Calculated properties

We ran DFT-HSE06 on a substitutional Ta impurity at the Ti site (Ta(Ti)) in cubic STO and found that its distance from the Ta atom to its nearest neighbour, O (charge +1) is 1.96 Å and its displacement of the Ta atom from the lattice site (charge +1) is 0.00 Å.

We ran DFT-r2SCAN on a substitutional Ta impurity at the Pb site (Ta(Pb)) in PbZrO3 (PZO) [Pbam, no. 55] (Wyckoff letter h, multiplicity 4, 8-fold coordinated by O, mean bond length 2.73 Å) (remark: this charge state isn't settled) and found that its distance from the Ta atom to its nearest neighbour, O (charge -1) is 2.07 Å and its displacement of the Ta atom from the lattice site (charge -1) is 0.98 Å.

We ran DFT-r2SCAN on interstitial Ta in tetragonal PbTiO3 [P4mm] (remark: this charge state isn't settled) and found that its distance from the Ta atom to its nearest neighbour, O (charge -1) is 1.99 Å.

We ran DFT-r2SCAN on a substitutional Ta impurity at the Ge site (Ta(Ge)) in alpha-quartz germania [P3121, no. 152] and found that its distance from the Ta atom to its nearest neighbour, O (charge +1) is 1.86 Å, its displacement of the Ta atom from the lattice site (charge +1) is 0.06 Å, its distance from the Ta atom to its nearest neighbour, O (charge -1) is 1.89 Å and its displacement of the Ta atom from the lattice site (charge -1) is 0.40 Å.

We ran DFT-r2SCAN on interstitial Ta in rhombohedral YOF [R-3m] and found that its distance from the Ta atom to its nearest neighbour, O (charge +5) is 1.99 Å, its distance from the Ta atom to its nearest neighbour, O (charge +3) is 2.20 Å, its distance from the Ta atom to its nearest neighbour, O (charge +2) is 2.24 Å and its distance from the Ta atom to its nearest neighbour, O (charge +1) is 2.27 Å.

When a substitutional Ta impurity at the Ti site (Ta(Ti)) in rutile (titanium dioxide) is calculated with DFT-r2SCAN, the distance from the Ta atom to its nearest neighbour, O (charge 0) is 1.95 Å and the displacement of the Ta atom from the lattice site (charge 0) is 0.03 Å.

We ran DD-RSH-CAM on a substitutional Ta impurity at the Cu site (Ta(Cu)) in cuprite (copper(I) oxide) (remark: this charge state isn't settled) and found that its distance from the Ta atom to its nearest neighbour, O (charge +3) is 1.81 Å, its displacement of the Ta atom from the lattice site (charge +3) is 0.42 Å, its distance from the Ta atom to its nearest neighbour, O (charge +1) is 1.95 Å, its displacement of the Ta atom from the lattice site (charge +1) is 0.02 Å, its distance from the Ta atom to its nearest neighbour, O (charge -1) is 1.75 Å and its displacement of the Ta atom from the lattice site (charge -1) is 0.17 Å.

We ran r²SCAN+rVV10 on an interstitial Ta atom (Ta(i)) in romarchite (tin monoxide) and found that its distance from the Ta atom to its nearest neighbour, O (charge +2) is 1.95 Å and its distance from the Ta atom to its nearest neighbour, O (charge 0) is 1.98 Å.

When Ta on Al's site in YAG (Y3Al5O12) [Ia-3d] (on the 16a site with 6 O neighbours at a mean 1.92 Å) is calculated with DFT-r2SCAN, the distance from the Ta atom to its nearest neighbour, O (charge +1) is 2.00 Å, the displacement of the Ta atom from the lattice site (charge +1) is 0.00 Å, the distance from the Ta atom to its nearest neighbour, O (charge -1) is 2.02 Å and the displacement of the Ta atom from the lattice site (charge -1) is 0.26 Å.

We ran DFT-HSE06 on an interstitial Ta atom (Ta(i)) in cubic dysprosia and found that its distance from the Ta atom to its nearest neighbour, O (charge -1) is 2.31 Å.

When Ta on Zn's site in wurtzite ZnO [P63mc] is calculated with DFT-HSE06 (remark: this charge state isn't settled), the distance from the Ta atom to its nearest neighbour, O (charge +3) is 1.86 Å and the displacement of the Ta atom from the lattice site (charge +3) is 0.04 Å.

We ran DFT-HSE06 on a substitutional Ta impurity at the La site (Ta(La)) in hexagonal lanthana and found that its distance from the Ta atom to its nearest neighbour, O (charge -3) is 1.96 Å, its displacement of the Ta atom from the lattice site (charge -3) is 0.46 Å, its distance from the Ta atom to its nearest neighbour, O (charge -4) is 1.98 Å and its displacement of the Ta atom from the lattice site (charge -4) is 0.47 Å.

We ran DD-RSH-CAM on a substitutional Ta impurity at the Ti site (Ta(Ti)) in Pb2ZrTiO6 (PZT 50/50) [R3m, no. 160] (remark: this charge state isn't settled) and found that its distance from the Ta atom to its nearest neighbour, O (charge +1) is 1.92 Å, its displacement of the Ta atom from the lattice site (charge +1) is 0.05 Å, its distance from the Ta atom to its nearest neighbour, O (charge 0) is 1.92 Å and its displacement of the Ta atom from the lattice site (charge 0) is 0.06 Å.

When Ta on Zn's site in ZnInGaO4 [R3m] is calculated with DD-RSH-CAM (remark: this charge state isn't settled), the distance from the Ta atom to its nearest neighbour, O (charge +3) is 1.86 Å and the displacement of the Ta atom from the lattice site (charge +3) is 0.04 Å.

We ran DFT-r2SCAN on Ta on Zr's site in HfZrO4 [P-1] (an ordered alloy) and found that its distance from the Ta atom to its nearest neighbour, O (charge 0) is 2.02 Å, its displacement of the Ta atom from the lattice site (charge 0) is 0.03 Å, its distance from the Ta atom to its nearest neighbour, O (charge -1) is 2.09 Å and its displacement of the Ta atom from the lattice site (charge -1) is 0.06 Å.

When a substitutional Ta impurity at the Zr site (Ta(Zr)) in t-zirconium dioxide is calculated with DFT-r2SCAN (remark: this charge state isn't settled), the distance from the Ta atom to its nearest neighbour, O (charge 0) is 2.01 Å, the displacement of the Ta atom from the lattice site (charge 0) is 0.02 Å, the distance from the Ta atom to its nearest neighbour, O (charge -2) is 2.05 Å and the displacement of the Ta atom from the lattice site (charge -2) is 0.34 Å.